{"compound": "rocksalt ScSe", "space_group": "Fm3̄m", "system": "-3% biaxial strain in the (111) plane", "method": "rSCAN", "electronic density of states near the Fermi level (within about 0.2 eV) [states/eV per atom]": 0.566, "average Fermi velocity [10⁵ m/s]": 6.609, "strain energy [meV per atom]": 13.43, "⟨σ_∥⟩ (tension positive) [GPa]": -3.341}